First-principles data

Within r2SCAN+rVV10, a self-trapped electron in CdGa4Sb4Se (R3m) (remark: no self-trapped carrier was found) is found to have a trapping energy of 0.00 eV.
Within DFT-r2SCAN, an excess electron self-trapped as a small polaron in half-Heusler TaPtGa (remark: no self-trapped carrier was found) is found to have a trapping energy of 0.00 eV.
Within r2SCAN+rVV10, a self-localized hole in AgScP2Se6 (P-31c) is found to have a trapping energy of 0.09 eV, a level energy relative to the VBM (E − E_VBM) of 0.35 eV and a structural distortion energy ΔE_dist of 0.26 eV.
Within DFT-r2SCAN, a self-localized hole in beta-Ge3N4 (P6_3/m) is found to have a trapping energy of 0.29 eV, a level energy relative to the VBM (E − E_VBM) of 0.90 eV and a structural distortion energy ΔE_dist of 0.61 eV.
Within r2SCAN+rVV10, a self-localized hole in CdZnSe2 (Pmn2_1) (remark: no self-trapped carrier was found) is found to have a trapping energy of 0.00 eV.
A self-localized hole in Ca2BiF (P2_1/c) was studied in r2SCAN+rVV10 (remark: no self-trapped carrier was found), where its trapping energy equals 0.00 eV.
Within r2SCAN+rVV10, an excess electron self-trapped as a small polaron in Rb2Hg3S4 (Ibam) is found to have a trapping energy of 0.01 eV, a level depth from the CBM (E_CBM − E) of 1.25 eV and a structural distortion energy ΔE_dist of 1.24 eV.
A self-trapped electron in Ba4Ti3O10 (Fmm2) was studied in DFT-r2SCAN, where its trapping energy equals 0.37 eV.
Within DFT-r2SCAN, a self-localized hole in anosovite-type Ta3N5 (remark: no self-trapped carrier was found) is found to have a trapping energy of 0.00 eV.
A self-trapped hole in CdGa4P4S (R3m) was studied in DFT-r2SCAN (remark: no self-trapped carrier was found), where its trapping energy equals 0.00 eV.
An excess electron self-trapped as a small polaron in BaSi6N8 (Imm2) was studied in DFT-r2SCAN (remark: the carrier may be free), where its trapping energy equals 0.38 eV, its level depth from the CBM (E_CBM − E) equals 1.16 eV and its structural distortion energy ΔE_dist equals 0.78 eV.
Within DFT-r2SCAN, a self-trapped electron in BaCa(CO3)2 (P321) is found to have a trapping energy of 1.24 eV, a level depth from the CBM (E_CBM − E) of 3.89 eV, a structural distortion energy ΔE_dist of 2.65 eV and a hopping energy barrier E_hop of 1.18 eV.
An excess electron self-trapped as a small polaron in CaGe(BO3)2 (R-3) was studied in DFT-r2SCAN, where its trapping energy equals 0.91 eV, its level depth from the CBM (E_CBM − E) equals 2.78 eV, its structural distortion energy ΔE_dist equals 1.87 eV and its hopping energy barrier E_hop equals 0.59 eV.
A self-localized hole in Ag2CdGeTe2Se2 (C2) was studied in r2SCAN+rVV10 (remark: no self-trapped carrier was found), where its trapping energy equals 0.00 eV.
A self-localized hole in Ag3SbSe2S2 (C2) was studied in r2SCAN+rVV10 (remark: no self-trapped carrier was found), where its trapping energy equals 0.00 eV.
An excess electron self-trapped as a small polaron in Ga7AlP8 (F-43m) was studied in DFT-r2SCAN (remark: no self-trapped carrier was found), where its trapping energy equals 0.00 eV.